According to DFT-PBEsol, the point defect Ta_Al in zinc blende AlP (neutral defect with 2 unpaired electrons) has a Ta-P bond length (4 nearest P atoms) of 2.42 Å and a Ta–P stretching force constant for the 4 nearest P neighbors of 10.0 eV/Å².